A complex of the hydrogen interstitial and an aluminum substitutional on silicon (H_{i}–Al_{Si}) in alpha-quartz silica [#154] (charge -1, spin 1/2, about C1 symmetry, nucleus: O with 1 Si at 1.57 Å and 1 Al at 1.73 Å, 2.24 Å from the atom with the most spin) was studied in r2SCAN on HSE06 geometries (remark: this charge is never the stable one), where its quadrupole coupling eQVzz/h of ¹⁷O equals -3.44 MHz and its net spin on the atom (in its Voronoi cell) equals 0.037 electrons.